Calculated properties

According to r2SCANh, monoclinic SnLi2SiS4 [No. 8] has a static dielectric constant of 26.2.
According to Boltzmann transport at a constant relaxation time (r2SCAN's bands fitted to HSE06's, with spin-orbit coupling), tetragonal Ag2SrGeS4 [No. 121] (temperature: 300, bands: hse06, doping: 19) has a Seebeck coefficient with 10¹⁹ holes per cm³ at 300 K from the bands alone of 214 μV/K, a conductivity mass with 10¹⁹ holes per cm³ at 300 K of 0.47 mₑ, a complexity factor with 10¹⁹ holes per cm³ at 300 K of 1.1, a peak power factor with holes at 300 K for 10 fs of 3.1 μW/(cm K²), a peak power factor with holes at 300 K for 10 fs along the best axis of 4.0 μW/(cm K²) and a ratio of the best axis's peak power factor with holes at 300 K to the worst axis's at that doping of 2.7.